monolayer GeSe in the SnS structure, at -2% biaxial strain, in a form with the polar displacement turned along the zigzag axis, on the polar form's lattice by r2SCAN (remark: not checked against measurements; the gap closes away from the polar form, so it's sensitive to the k-mesh) => E − E_polar 622.89 meV per 4-atom cell